First-principles data

ordered Hf0.5Zr0.5O2 (Pc, No. 7), complex formed by an Al atom occupying a Hf lattice site and a F atom occupying an O lattice site, polar orthorhombic phase, Hf and Zr in alternate (001) planes, charge -1, spin 1/2, on the O site with 2 Hf and 1 Zr at a mean 2.11 Å, about C1 symmetry, nucleus: Zr with 7 O at 2.04 to 2.30 Å, 3.55 Å from the atom with the most spin
functional: HSE06
remark: hardly checked against measurements for such a metal; the orbital term is left out, and may be large; the isotropic part lacks core polarization
axial ⁹¹Zr hyperfine coupling b (A∥ = a + 2b): 0.58 MHz

monoclinic ZrO2 (P21/c, No. 14), complex formed by a Ca atom occupying a Zr lattice site and an O vacancy, charge +1, spin 1/2, on the O site with 3 Zr at a mean 2.09 Å, about C1 symmetry, nucleus: Zr with 7 O at 2.05 to 2.25 Å, 2.25 Å from the atom with the most spin
functional: PBEsol on HSE06 geometries
remark: this charge is never the stable one; the isotropic part lacks core polarization
axial ⁹¹Zr hyperfine coupling b (A∥ = a + 2b): 0.32 MHz